DFT results

We ran SCAN on the neutral Ge vacancy (site 3 of 4) in ordered Si0.375Ge0.625 (Pmm2, No. 25) (biaxially strained by +0.75% in the (100) plane ({110} in cubic notation), cell of 32 atoms) and found that its theoretical HOMO-LUMO energy gap ΔEHL is 0.000 eV.
When a Cl substitutional on Te (next to 3 Cd and 1 Hg) in ordered Cd0.5Hg0.5Te (R3m, No. 160) (substituted fraction x = 1/14) is calculated with LDA, the theoretical HOMO-LUMO energy gap ΔEHL is 0.000 eV.
We ran LDA on a Br substitutional on Se (site 2 of 2) in Mo2SSe2Te (P3m1, No. 156) (25% Br-doped) and found that its theoretical HOMO-LUMO energy gap ΔEHL is 0.000 eV.
We ran GFN1-xTB (tight binding) on neutral Cu at an interstitial site in Si (R-3m, No. 166) (-2% biaxial strain in the (111) plane, 32-atom supercell) and found that its theoretical HOMO-LUMO energy gap ΔEHL is 0.000 eV.
When a neutral Ge-on-Co antisite in B20 CoGe (P213, No. 198) (supercell of 32 atoms) is calculated with GGA-PBE (remark: doubtful: the moment doesn't fit the electron count, so bands are partly filled on this k-mesh), the theoretical HOMO-LUMO energy gap ΔEHL is 0.000 eV.
We ran GGA-PBE on a Ta substitutional on W (site 1 of 3) in ordered W0.75Mo0.25O3 (P4, No. 75) (substituted fraction x = 1/6) and found that its theoretical HOMO-LUMO energy gap ΔEHL is 0.000 eV.
We ran GGA-PBEsol on In substituting for Ge (next to 3 Ge and 1 Si) in Ge2Si3 (C2/m) (1 in 12) and found that its theoretical HOMO-LUMO energy gap ΔEHL is 0.000 eV.
When a Hg substitutional on In (site 2 of 5) in ordered InAs0.6Sb0.4 (Cm, No. 8) (10% Hg-doped) is calculated with GGA-PBE, the theoretical HOMO-LUMO energy gap ΔEHL is 0.000 eV.